Computed values

the HfNbTi2O8(100) surface (Cmmm) (film 9.9 angstroms in thickness) was studied in hybrid DFT (HSE06), where its density of states within about 0.2 eV of the Fermi energy equals 0.084 states/eV per atom, its near-E_F spin polarization equals 96.02 % and its maximum local spin moment equals 0.746 Bohr magnetons.